{"formula": "pristine Ni(111)", "case": "ordered monolayer of the phosphonic acid C12H24F3O3P (R-PO(OH)2 → RPO3H* + ½ H2, R = 12,12,12-trifluorododecyl)", "xc": "rev-vdW-DF2", "remark": "not checked against measurements; a small difference, which magnifies errors", "energy change per molecule added on taking the packing density from 3.21 to 3.85 per nm² (negative if energy is released) [eV]": -1.6, "energy change per molecule added on taking the packing density from 3.85 to 4.81 per nm² (negative if energy is released) [eV]": -2.5}
{"formula": "bare Ta(110)", "case": "ordered monolayer of the thiol C11H25NS (R-SH → RS* + ½ H2, R = 11-aminoundecyl)", "xc": "BEEF-vdW on rev-vdW-DF2 geometries", "remark": "not checked against measurements; a small difference, which magnifies errors", "energy change per molecule added on taking the packing density from 3.72 to 4.35 per nm² (negative if energy is released) [eV]": -3.4, "energy change per molecule added on taking the packing density from 4.35 to 5.21 per nm² (negative if energy is released) [eV]": -1.1}
{"formula": "bare RuO2(110)", "case": "ordered monolayer of the carboxylic acid C5H10O2 (R-COOH → RCOO* + H*, R = butyl, H* on a surface anion)", "xc": "r2SCAN+rVV10 on rev-vdW-DF2 geometries", "remark": "not checked against measurements; r2SCAN+rVV10's magnetism here may be an artefact; a small difference, which magnifies errors; at one density or more, not every molecule is bonded to the surface; at one density or more, protons moved, so the layer isn't quite the equation's product; at one density or more, without spin, though the layer may be magnetic", "energy change per molecule added on taking the packing density from 3.40 to 5.10 per nm² (negative if energy is released) [eV]": -0.9}
{"formula": "bare α-Al2O3(1-102)", "case": "ordered monolayer of the phosphonic acid C12H27O3P (R-PO(OH)2 → RPO3H* + H*, R = dodecyl, H* on a surface anion)", "xc": "rev-vdW-DF2", "remark": "not checked against measurements; a small difference, which magnifies errors; at one density or more, protons moved, so the layer isn't quite the equation's product", "energy change per molecule added on taking the packing density from 2.74 to 4.11 per nm² (negative if energy is released) [eV]": -5.0}